Simulation summary

3C-SiC [No. 216], vacancy–vacancy complex (V_C–V_Si), 3C stacking, S = 1 center with charge 0, roughly C_3v-symmetric by HSE06 (remark: such values missed their lab check; not corrected for spin contamination) -> spin-spin contribution to the zero-field splitting D 1931 MHz, magnitude of the zero-field splitting parameter E (spin-spin contribution only) 0.00 MHz